r2SCAN+rVV10 predicts that Cs8AuTl6In5 in P63/m, No. 176 has a volume of 43 A^3/atom.
Boltzmann equation in PET-MAD, on a structure that the potential relaxed and DFT didn't gives AgSrLaTe3 in Pnma (temperature: 300) an average κ_L at room temperature (MLIP, BTE) of 0.91 W/m-K, a lattice contribution to the thermal conductivity at room temperature, maximum over all directions (Boltzmann transport, machine-learnt potential) of 1.33 W/m-K, a κ_L along the lowest-κ direction at room temperature (MLIP, BTE) of 0.64 W/m-K, an anisotropy factor κ_lat(max)/κ_lat(min) at room temperature from the BTE with MLIP force constants of 2.09, a Tr(κ_L)/3 of the isotope-pure crystal at room temperature from the phonon Boltzmann equation with an ML interatomic potential of 0.91 W/m-K and an average fractional linewidth Γ/ω at room temperature from the phonon BTE with an ML potential of 2.29 %.
r²SCAN gives K6AlO3 in P-1 a bulk modulus of 6 GPa.
r2SCAN+rVV10 gives the (11-20) face of SbAsTe2Se in P3m1, No. 156 a surface energy σ of 0.5 J/m2.